At the r²SCAN ΔSCF on r²SCAN+rVV10 geometries level, an S atom (in COS; bonded to C) of reacted COS (inserted into a surface Si-Si bond) on Si(100)-2×1 surface saturated with H–Si–Si–OH dimers, all oriented the same way within a row (coverage 0.85 per nm²) (remark: not checked against measurements; the surface is metastable, as it has a lower form; other products may be lower; less sure, as electrons probably drifted into a level that the hole pulls down) shows a S 2p3/2 binding energy minus that of S bonded to C in gaseous COS of -4.54 eV and a final-state term of ΔBE(S 2p3/2) vs. gas-phase COS (reference S bonded to C) of -3.08 eV. According to r²SCAN ΔSCF on r²SCAN+rVV10 geometries, an S atom (bonded to H and C, and to Ta of the surface) of intact adsorbed MeSH on structurally distorted (100)-oriented cubic TaN with a bare surface (coverage 0.65 per nm²) (remark: not checked against measurements; the thin slab distorts; the surface is metastable, as it has a lower form; the slab is probably too thin, so it may be 0.4 eV off) has a core-level S 2p3/2 binding-energy shift (relative to S bonded to H and C in gaseous MeSH, after adding the adsorbate-free surface's work function) of -1.77 eV, an initial-state part of the S 2p3/2 shift (relative to S bonded to H and C in gaseous MeSH, after adding the adsorbate-free surface's work function) of 1.64 eV and a final-state (screening) part of the S 2p3/2 shift (relative to S bonded to H and C in gaseous MeSH, after adding the adsorbate-free surface's work function) of -3.41 eV.